DFT results

crystal & functional & remark & result \\
\hline
a-Fe$_{0.67}$Co$_{0.14}$P$_{0.19}$ & r2SCAN meta-GGA & a learned potential made the glass & density 7.305 g/cm³; mean coordination 12.2; mean bond length 2.554 Å; formation energy -0.102 eV/atom \\
melt-quenched amorphous Ge$_{0.15}$As$_{0.25}$S$_{0.6}$ & a learned potential & - & density 2.822 g/cm³; number density 34.79 atoms/nm³; mean coordination 2.551 \\